First-principles data

When cubic RbMgF3 is calculated with PBEsol, the lowest optical-branch frequency at the BZ center (negative for an imaginary mode) is 143.4 cm-1, the mean high-frequency relative permittivity is 2.247, the orientationally averaged refractive index in the long-wavelength limit is 1.499 and the optical anisotropy Δn (n_e − n_o) is 0.000.

When monoclinic Bi2Sb2Se3Te3 (Pm) is calculated with PBE+D3(BJ), the a-axis lattice constant is 7.282 Å, the lattice parameter b is 4.206 Å, the lattice parameter c is 10.02 Å, the ρ_calc is 7.144 g/cm³, the mean nearest-neighbour distance is 2.946 Å and the β (conventional cell) is 104.0 degrees.

When tetragonal YLuAl2O6 (I-42m) is calculated with LDA, the volume is 9.6 Å³/atom.

We ran LDA on orthorhombic AlBN2 (Pmma) (at 1.5 GPa) (remark: doubtful) and found that its hole effective mass (harmonic mean over directions) is 1.982 m0.